Computed values

According to optB86b-vdW, Mg₂Al₂S₃Te₂ (P3̄m1, no. 164) ((0001) in-plane biaxial strain of -2.4%) has a total energy per atom referenced to zero strain of 10.22 meV atom⁻¹ and a mean in-plane stress (negative in compression) of -2.909 GPa.
At the HSE06 level, Cu₂CdIn₂Se₃S₂ (Cm, no. 8) shows a formation enthalpy of -0.6 eV atom⁻¹.
At the LAK level, AlSn₃C₃N (Pm, no. 6) shows a reciprocal of the direction-averaged inverse hole effective mass of 0.391 m_e.
According to HSE06, K4AuHCl2 (P2/m) has a formation enthalpy of -1.1 eV atom⁻¹.